{"formula": "InGa₄P₂Bi₃", "sg": "I4̄m2", "xc": "DFT (LDA)", "theoretical bandgap energy [eV]": 0.0}
{"formula": "Nb₂Cr₃Mo", "sg": "R3̄m", "case": "under biaxial strain of +1% in the (0001) plane", "xc": "DFT-HSE06", "theoretical bandgap energy [eV]": 0.0}
{"formula": "yttrium hafnate pyrochlore", "xc": "DFT-r2SCAN", "theoretical bandgap energy [eV]": 3.8}
{"formula": "Ba2AgSb", "sg": "R3m", "xc": "WC", "theoretical bandgap energy [eV]": 0.6}
{"formula": "In₃Al₂AsSb₄", "sg": "R3m", "xc": "DFT-HSE06", "theoretical bandgap energy [eV]": 0.3}
{"formula": "GaInAl₂O₆", "sg": "P3̄m1", "case": "cell parameters taken from ScInAl₂O₆", "xc": "HISS", "theoretical bandgap energy [eV]": 5.3}
{"formula": "stannite-type copper zinc tin sulfide", "xc": "DFT-HSE06", "theoretical bandgap energy [eV]": 1.2}
{"formula": "CsNO3", "sg": "Pmmn", "xc": "GW (G0W0@HSE06)", "theoretical bandgap energy [eV]": 7.8}
{"formula": "ruthenium(VIII) oxide (RuO₄)", "sg": "I4̄2m", "case": "at 6 gigapascals", "xc": "rVV10", "theoretical bandgap energy [eV]": 1.8}
{"formula": "rock-salt scandium monoselenide", "sg": "Fm3̄m", "xc": "r²SCAN+SOC", "theoretical bandgap energy [eV]": 0.0}
{"formula": "InGaAl4N6", "sg": "P3m1", "xc": "r²SCAN0", "theoretical bandgap energy [eV]": 3.5}
{"formula": "InGa2AsSb2", "sg": "I-4m2", "xc": "DFT-HSE06", "theoretical bandgap energy [eV]": 0.4}
{"formula": "zinc-blende CdTe", "sg": "F-43m", "xc": "DFT (LDA)", "theoretical bandgap energy [eV]": 0.4, "lab value": "band gap 1.45 eV (cubic)"}
{"formula": "carbon diselenide (CSe₂)", "sg": "R3̄c", "xc": "B3LYP", "theoretical bandgap energy [eV]": 3.4}
{"formula": "Sn₅GeSiC₃", "sg": "Cm", "xc": "DFT-PBEsol", "theoretical bandgap energy [eV]": 0.0}
{"formula": "Ti₃Cu", "sg": "I4/mmm", "xc": "optB88-vdW", "theoretical bandgap energy [eV]": 0.0}
{"formula": "LiTaO2", "sg": "P63/mmc", "xc": "DFT-HSE06", "theoretical bandgap energy [eV]": 2.7}
{"formula": "NaK₂I₃", "sg": "P3̄m1", "xc": "DFT-HSE06", "theoretical bandgap energy [eV]": 4.8}
{"formula": "W₄Mo₃", "sg": "R3m", "xc": "DFT-HSE06", "theoretical bandgap energy [eV]": 0.0}
{"formula": "SbOF", "sg": "R-3m", "xc": "DD-r²SCANH", "theoretical bandgap energy [eV]": 5.5}
{"formula": "CrGeS₂", "sg": "R3̄m", "xc": "DFT-PBEsol", "remark": "not the ground state", "theoretical bandgap energy [eV]": 0.0}
{"formula": "K₂AlInO₄", "sg": "P2/m", "case": "cell parameters taken from K₂ScInO₄", "xc": "r²SCANh", "theoretical bandgap energy [eV]": 3.6}
{"formula": "vanadyl molybdate (VMoO₅)", "sg": "P4/n", "xc": "HSE06+D3(BJ)", "theoretical bandgap energy [eV]": 2.5, "lab value": "optical gap 0.9 eV (direct allowed extrapolation, lower of two edges, photoacoustic spectroscopy)"}
{"formula": "SrCaSn₂Te₂S₂", "sg": "P2/m", "xc": "DFT-r2SCAN", "theoretical bandgap energy [eV]": 1.2}